DFT results

Compound  Space group  System  Method  Remark  Formation enthalpy [eV]
CoNi7  P-6m2  neutral B interstitial, 24-atom cell, Ni-rich  optPBE-vdW  doubtful: it includes the strain energy of another functional's geometry  0.88
Hf4Ru7Ge6  Im-3m, no. 229  Ru_{Hf}^{0}, 34-atom supercell, referenced to the pure elements  HSE06 hybrid DFT  doubtful: it includes the strain energy of another functional's geometry  4.47
La14InSn  P4/mmm, no. 123  V_{La}^{0} (site 2 of 5), 32-atom supercell, referenced to the pure elements  GGA-PBEsol  -  1.53
YZnGa5  P4/mmm, no. 123  V_{Ga}^{0} (11-fold site), 28-atom supercell, referenced to the pure elements  HSE06 hybrid DFT  doubtful: it includes the strain energy of another functional's geometry  0.34
Sr2Pd3AgBi4  P-4m2, no. 115  V_{Pd}^{0} (5-fold site), 30-atom supercell, referenced to the pure elements  vdW-DF-cx  doubtful: it includes the strain energy of another functional's geometry  0.35
CrPd2O6  -  Cr_{Pd}^{0} in a sheet, 27-atom supercell, referenced to the pure elements  HSE06 hybrid DFT  doubtful: it includes the strain energy of another functional's geometry  -4.23
TiCu2Al  P4mm, no. 99  V_{Cu}^{0} (next to 1 Al, 4 Cu and 4 Ti), 48-atom supercell, referenced to the pure elements  GGA-PBEsol  doubtful  1.29
ordered Hf0.5Ti0.5S1.25Se0.75  Pm, no. 6  Cu_{i}^{0}, 24-atom supercell, referenced to the pure elements  HSE06+D3(BJ)  doubtful: it includes the strain energy of another functional's geometry  0.08
ordered PbS0.375Se0.125Te0.5  R-3m, no. 166  Li_{i}^{0}, 32-atom supercell, referenced to the pure elements  GGA-PBEsol  -  -0.45
BaThP2O8  C2/c, no. 15  V_{O}^{0} (site 3 of 4), 48-atom supercell, referenced to the pure elements  r2SCAN meta-GGA  doubtful: the cell isn't fully relaxed  5.01
PbSnTe2  R3m, no. 160  Sn_{Pb}^{0}, 28-atom supercell, referenced to the pure elements  PET-OMat-S (machine-learned potential)  -  0.24
HfGeO4  P2_12_12, no. 18  O_{i}^{0}, 24-atom supercell, referenced to the pure elements  GGA-PBEsol  -  1.87
ScRhCu4  F-43m, no. 216  Sc_{Rh}^{0}, 24-atom supercell, referenced to the pure elements  r2SCAN meta-GGA  -  0.22
Ti4SnBiN2  P-6m2, no. 187  V_{N}^{0}, 32-atom supercell, referenced to the pure elements  SevenNet-l3i5 (machine-learned potential)  -  3.83
TiCo2Al2  I4/mmm, no. 139  Al_{Co}^{0}, 25-atom supercell, referenced to the pure elements  r2SCAN meta-GGA  -  -0.22
Ti4RhBi2  C2/c  neutral Bi-on-Rh antisite, 28-atom cell, from the pure elements  r²SCAN+SOC  doubtful: it includes the strain energy of another functional's geometry  2.94
HfCo4Zn8  C2/m, no. 12  H_{i}^{0}, 26-atom supercell, referenced to the pure elements  DFT-LDA  doubtful: it includes the strain energy of another functional's geometry  -0.71
Zr5TiN6  C2/m, no. 12  Ti_{Zr}^{0} (site 3 of 3), 36-atom supercell, referenced to the pure elements  r²SCAN+SOC  doubtful: it includes the strain energy of another functional's geometry  0.29
Cr2Ni13  P-1, no. 2  V_{Ni}^{0} (site 7 of 7), 30-atom cell, Ni-rich growth conditions  HSE06 hybrid DFT  doubtful: it includes the strain energy of another functional's geometry  -9.70
NbCo2Sn  Pmma  neutral Sn vacancy (14-fold site), 32-atom cell, from the pure elements  GGA-PBEsol  -  2.74
Ni6AgS8  R-3, no. 148  V_{S}^{0} (next to 4 Ni), 30-atom supercell, referenced to the pure elements  DFT-LDA  doubtful: it includes the strain energy of another functional's geometry  1.41
Nb4MoCN4  P3m1, no. 156  Nb_{Mo}^{0}, 40-atom supercell, referenced to the pure elements  PET-OMat-S (machine-learned potential)  -  -0.75
MoPt2  Cmcm  neutral O interstitial, 36-atom cell, Pt-rich  optB86b-vdW  doubtful: it includes the strain energy of another functional's geometry  1.25
ordered Zr0.25Ti0.75Sb0.5P0.5  P3m1, no. 156  Zr_{Sb}^{0} (next to 3 Ti and 3 Zr), 32-atom supercell, referenced to the pure elements  MACE-MPA-0 (machine-learned potential)  -  2.70